Calculated properties

At the r²SCAN level, the metal with the most spin at an O vacancy holding one H (charge 0; with one electron trapped on metals) in low-density a-InGaZnO4 (ρ = 5.24 g/cm³) (remark: not checked against measurements; a learned potential made the glass; this method's Ga and In couplings were 30 to 70% too small in two measured radicals; the isotropic part lacks core polarization; such forms are almost never the stable ones; some sites may ionize in a larger cell) shows an isotropic ¹¹⁵In hyperfine coupling (mean over 8 sites where that is In) of 4823 MHz, a lowest ¹¹⁵In Fermi contact hyperfine coupling over 8 sites where the metal in question is In of 2695 MHz, an A_iso(¹¹⁵In) (max. of 8 sites where that metal is In) of 6834 MHz and a scatter (1σ) of the isotropic ¹¹⁵In hyperfine coupling (over 8 sites where that is In) of 1568 MHz.